Calculated properties

| formula | space group | method | remark | energy of mixing from CsAuBr3 and CsAuI3 in the I4/mmm structure [meV/atom] |
|---|---|---|---|---|
| orthorhombic Au4 Br5 Cs4 I7 | #35 | SCAN | doubtful: it includes the strain energy of another functional's geometry | 0.419 |
| Cs2Au2I5Br | Fmm2 | PBEsol | - | -0.246 |